At the RPBE ΔSCF on r²SCAN+rVV10 geometries level, a surface Cu atom (bonded to H and 7 Cu, and to Si of the adsorbate; 0.1 Å above the adsorbate-free surface's top heavy atom; one of 2 alike) beside the adsorbed product of the step SiH2Cl2 → SiH2Cl* + Cl* on bare Cu(110) surface (adsorption density 0.93 nm⁻²) (remark: its lab check passed, but had no case like this; the product may have lower forms) shows a Cu 2p3/2 core-level binding energy (CLBE, Fermi-level reference, aligned to one measured peak) of 933.06 eV and a ΔBE(Cu 2p3/2) vs. the substrate peak of 0.25 eV.

At the r²SCAN ΔSCF on r²SCAN+rVV10 geometries level, a Cu atom (in CHCuO2; bonded to 2 O and C, and to 2 O of the surface) of the adsorbed product of the step O-Cu(hfac)* + HCOOH → O-Cu(O2CH)* + Hhfac (earlier: Cu(hfac)2 binds at O-H and loses hfac as Hhfac) on α-cristobalite SiO₂(101) with 4.9 Q³ silanols/nm² (adsorption density 0.61 nm⁻²) (remark: its lab check passed, but had no case like this; its calibration, in a metal, may not carry over; the product may have lower forms; less sure, as electrons probably drifted into a level that the hole pulls down; about the mean of a spin-split line; less sure for a transition metal in a compound) shows a binding energy Eb of the copper 2p3/2 level with respect to the vacuum level of the surface without adsorbates (calibrated to one measured line) of 940.06 eV.